DD-PBE0 on HSE06 geometries predicts that a pair made of a C substitutional on B and a Mg substitutional on B (CB–MgB) in hexagonal BN (at the measured lattice, charge -1, spin 1/2, about C1 symmetry, nucleus: B with 3 N at 1.38 to 1.51 Å, 2.59 Å from the atom with the most spin) (remark: this charge is never the stable one) has an isotropic ¹¹B hyperfine coupling a of 2.99 MHz, an axial ¹¹B hyperfine coupling b (A∥ = a + 2b) of 1.94 MHz, a quadrupole coupling eQVzz/h of ¹¹B of 3.38 MHz and a net spin on the atom (in its Voronoi cell) of 0.035 electrons.